DFT results

Within WC, B2 YZn in Pm-3m is found to have an average DOS within approximately ±0.2 eV of the Fermi level of 1.158 states/eV per atom and an average electron speed at the Fermi level of 2.869 10⁵ m/s.
Measurements on CdS (P63mc) find a bulk modulus of 62 GPa. Within PBEsol, greenockite (cadmium sulfide) is found to have a compression modulus of 62 GPa.